DFT results

At the r²SCAN+rVV10 level, AgSn2 [R-3m] shows a ρ<sub>0λ</sub> along c of 11.53 10⁻¹⁶ Ω m².
According to DFT (r2SCAN), trigonal Ga<sub>2</sub>Ni<sub>2</sub>YMg [P-3m1] has a ρ<sub>0λ</sub> along c of 15.77 10⁻¹⁶ Ω m².
According to DFT (r2SCAN), hexagonal ZnLiLa<sub>2</sub>Si<sub>2</sub> [P-6m2] (remark: doubtful: two programs disagree under PBEsol) has a ρ<sub>0λ</sub> along c of 20.65 10⁻¹⁶ Ω m².
At the DFT (r2SCAN) level, tetragonal Ni<sub>4</sub>BP [P4/mmm] shows a ρ<sub>0λ</sub> along c of 6.213 10⁻¹⁶ Ω m².
At the DFT (PBEsol) level, tetragonal Ga<sub>2</sub>RuHf<sub>3</sub> [P4/mmm] shows a ρ<sub>0λ</sub> along c of 14.46 10⁻¹⁶ Ω m².
According to DFT (r2SCAN), Ru2Rh [P63/mmc] has a ρ<sub>0λ</sub> along c of 5.253 10⁻¹⁶ Ω m².
According to DFT (r2SCAN), hexagonal Ag<sub>3</sub>Cu<sub>2</sub>La [P6/mmm] has a ρ<sub>0λ</sub> along c of 7.452 10⁻¹⁶ Ω m².
According to DFT (PBEsol), rhombohedral ZnAl<sub>3</sub>Sr<sub>2</sub> [R-3m] has a ρ<sub>0λ</sub> along c of 14.06 10⁻¹⁶ Ω m², a polycrystalline Poisson's ratio ν (Hill average) of 0.201, a longitudinal sound velocity v<sub>l</sub> (polycrystalline) of 5.021 km/s, a v<sub>t</sub> (polycrystal) of 3.073 km/s and an elastic Debye temperature θ<sub>D</sub> of 357.8 K.